DFT results

| compound | space group | expt. | theory | remark | result |
|---|---|---|---|---|---|
| AgCdVO4 | Pnma, No. 62 | - | r2SCAN | - | mean electron mass 0.92 electron masses |
| Y2Ag2Te3S | Cm, No. 8 | - | r²SCAN + SOC | - | valence spin splitting 3 meV; valence spin splitting coefficient α 0.21 eV Å; conduction spin splitting 2 meV; conduction spin splitting coefficient α 0.14 eV Å |
| C10H6F4I2N2S | P-1, No. 2 | - | r²SCAN+rVV10 shifted to the HSE06 gap | - | refractive index at 589 nm (at 24° from b) 1.75; refractive index at 589 nm (at 43° from c) 1.93; refractive index at 589 nm (at 37° from a) 2.16 |
| Y2Co3Ni | R-3m, No. 166 | - | r2SCAN | - | permittivity at 633 nm (ε1) -1.8; permittivity at 633 nm (ε2) 21 |
| CsCaAsO4 | P21/m | - | r2SCAN | - | electron density of states mass 0.48 m_e; effective density of conduction states at 300 K 8.2e+18 per cm³; distance to the next conduction band 1.55 eV; hole mass 6.2 m_e; hole density of states mass 8.6 m_e; effective density of valence states at 300 K 6.3e+20 per cm³ |
| CrBON | Pmc21 | - | r2SCAN | - | electron density of states mass 5.9 m_e; effective density of conduction states at 300 K 3.6e+20 per cm³; distance to the next conduction band of its spin 0.00 eV; hole mass 2.9 m_e; hole density of states mass 12 m_e; effective density of valence states at 300 K 1.1e+21 per cm³ |
| K3HoBi2Se6 | C2/m, No. 12 | - | r²SCAN+rVV10 | - | mean Bader charge (K) 0.80 e; mean Bader charge (Ho) 1.90 e; mean Bader charge (Bi) 1.20 e; mean Bader charge (Se) -1.12 e |
| CaIrSiO6 | P-31c, No. 163 | - | r2SCAN | - | sizes of spin moments (with spin-orbit coupling, Ir) 0.99 μB; sizes of spin moments (with spin-orbit coupling, O) 0.15 μB |
| 6-MnP4 | - | - | r2SCAN | - | elastic constant (C24) -1.3 GPa; elastic constant (C25) 16.5 GPa; elastic constant (C26) 1.7 GPa; elastic constant (C34) -3.8 GPa; elastic constant (C35) -17.0 GPa; elastic constant (C36) -2.3 GPa |
| Ag3Zn3In | P6_3/m, No. 176 | - | r2SCAN | - | colour CIELAB (L*) 86; colour CIELAB (a*) 0.00; colour CIELAB (b*) -4; colour CIELAB (C*) 4 |
| NiTa8Se8 | Pnma, No. 62 | - | r2SCAN | - | energy of formation -0.75 eV per atom |
| CdBr | C2/m, No. 12 | - | r²SCAN+rVV10 | - | mean electron mass 0.55 electron masses |
| Ba3MgUS6 | R-3c, No. 167 | - | r²SCAN+rVV10 | - | sizes of spin moments (with spin-orbit coupling, U) 1.73 μB; net spin moment (with spin-orbit coupling) 1.85 μB per formula unit |
| K2TlNbO4 | Fmm2, No. 42 | - | r2SCAN | - | energy of formation -2.12 eV per atom |
| CdInPuBr6 | P-31c, No. 163 | - | r²SCAN+U | - | nearest neighbours (Cd–Br) 2.80 Å; nearest neighbours (Pu–Br) 2.90 Å; nearest neighbours (In–Br) 3.29 Å |
| Cu2In2Sn | C2/c | - | r2SCAN | - | states at the Fermi level per eV per atom of its element (Cu 3d) 0.074; states at the Fermi level per eV per atom of its element (In 5s) 0.074; states at the Fermi level per eV per atom of its element (In 5p) 0.29; states at the Fermi level per eV per atom of its element (Sn 5s) 0.082; states at the Fermi level per eV per atom of its element (Sn 5p) 0.42 |
| AgNiPdO4 | Imma, No. 74 | - | r²SCAN+U | - | plasma frequency 0.72 eV; rms Fermi velocity 1.23 ×10⁵ m/s; resistivity times mean free path 122 ×10⁻¹⁶ Ω m²; lowest plasma frequency 0.65 eV; highest plasma frequency 0.85 eV; resistivity times mean free path along best axis 96.6 ×10⁻¹⁶ Ω m² |
| C9H7ClF3NO4S | P-1, No. 2 | - | r²SCAN+rVV10 | - | mean electron mass 4.00 electron masses |
| CrNi6Zn | P4/mmm, No. 123 | - | r2SCAN | metallic, and in good metals electrons carry most of the heat | bulk over shear modulus 2.07; longitudinal sound speed 6.00 km/s; transverse sound speed 3.25 km/s; mean sound speed 3.63 km/s; Debye temperature 487 K; minimum lattice thermal conductivity 1.4 W/(m K) |
| ZnO | R3m, No. 160 | ZnO (hexagonal, P63mc): refractive index 2.0199 (at 589 nm, along c); ZnO (zincite, P63mc): refractive index 2.008 (at 589 nm, in the basal plane) | r²SCAN shifted to the HSE06 gap | - | refractive index at 589 nm (across c) 2.06; refractive index at 589 nm (along c) 2.07 |
| Sc2Mg7 | P-31m | - | r2SCAN | - | energy of formation 0.02 eV per atom |
| LaNi4As3 | P4/mmm, No. 123 | - | r2SCAN | - | nearest neighbours (Ni–As) 2.34 Å; nearest neighbours (La–As) 3.19 Å |
| Li3Nd2(BO3)3 | P2_1/c, No. 14 | - | r2SCAN | - | shear modulus 45.6 GPa; Young's modulus 120 GPa; Poisson ratio 0.32; density 4.61 g/cm³; hydrostatic bulk modulus 107 GPa; universal anisotropy index 0.36 |
| Li5MoBr8 | Cmmm, No. 65 | - | r²SCAN+U | - | nearest neighbours (Mo–Br) 2.63 Å; nearest neighbours (Li–Br) 2.65 Å |